Calculated properties

compound, space group, experiment, theory, resistivity ρ at 300 K [μΩ-cm]
Y3PdPt2In3, P-62m, -, DFT (r2SCAN), 40.0
ScZr3O, Pm-3m, -, DFT (r2SCAN), 50.0
orthorhombic Mo2NiB2, -, resistivity 41.5 μΩ cm, DFT (r2SCAN), 24.0
MgZr4Rh, P4/mmm, -, DFT (r2SCAN), 45.0
Ba2LuIrO6, Fm-3m, -, DFT (PBEsol), 71.0
MnNi3, I4/mmm, "MnNi3 (ordered fcc, Pm-3m): resistivity 30 μΩ cm (atomically ordered, before neutron irradiation)", DFT (PBEsol), 10.0
Hf4AlSnC2, P-6m2, -, DFT (r2SCAN), 17.0
Sc3MgO, Pm-3m, -, DFT (r2SCAN), 28.0
YAg2Si2, I4/mmm, -, DFT (r2SCAN), 12.0
BaPdSb2, Cmcm, -, DFT (r2SCAN), 36.0
CaAu2, Imma, -, DFT (r2SCAN), 13.0
TaNb2Sn, P4_2/mmc, -, DFT (r2SCAN), 130.0
SrAg2Si2, I4/mmm, -, DFT (r2SCAN), 10.0
LuB2C2, P4/mbm, -, DFT (r2SCAN), 19.0
ErCuSb2, P4/nmm, -, DFT (r2SCAN), 20.0
MnAl2, Cmcm, -, DFT (PBEsol), 45.0